BaBi2S3O3 (space group Cm); LDA; formation energy: -1.09 eV/atom
YTi2Fe3 (space group P4/mmm); mBEEF; DOS near EF (about ±0.2 eV): 0.346 states/eV per atom
LuAl2Si2 (space group P-3m1), -1.6% isotropic strain within the (0001) plane; HSE06; volume per atom: 19.0 Å^3/atom
LuOBr (space group P4/nmm); r2SCAN; computed band gap Eg: 4.87 eV
Mg2TaN3 (space group C2/m); r²SCAN+D3(BJ)-ATM; effective mass of electrons: 0.41 m_e
AlBNP (space group Pmm2), -2% isotropic strain within the (010) plane; LDA; DOS near EF (about ±0.2 eV): 0.166 states/eV per atom; mean Fermi velocity ⟨vF⟩: 8.545 10⁵ m/s; mean biaxial stress (tension positive): -3.595 GPa
Rb2MgCdAs2 (space group P-4m2); PBEsol; formation energy: -0.54 eV/atom
NaLiLaYTe4 (space group P2/m); DD-RSH-CAM; computed band gap Eg: 2.03 eV